First-principles data

LiTlCl4 (C2/m) | HSE06+D3 | mean spacing of the layers: 5.976 Å
monoclinic Pd5Se2 (001) (#15), thickness t = 8.2 Å | HSE06 hybrid DFT (remark: doubtful: it includes the strain energy of another functional's geometry) | surface energy: 0.80 J/m²
monoclinic Ba2SbSnP (100) (#11), thickness t = 14.7 Å | TM | ionization energy: 2.84 eV
Ta2W9Mo, (10-10) film, around 8 Å thick, {211} surface in the parent cubic setting | HSE12s | density of states within about 0.2 eV of the Fermi level: 0.539 states/eV per atom
trigonal Ac2S2Te (11-20) (#164), thickness t = 9.7 Å | HSE06 hybrid DFT | electron affinity: 2.13 eV
Rb2PdCl3I (Amm2), (110) surface, 8.2 Å film | PET-OMat-S (machine-learned potential) | surface energy: 0.13 J/m²
alpha-ruthenium(III) iodide (#148) | DFT-LDA | calculated band gap: 0.00 eV
monoclinic WSeTe (#12), sheet, number of layers: 1 | rev-vdW-DF2 (remark: doubtful: it includes the strain energy of another functional's geometry) | formation energy: -0.22 eV per atom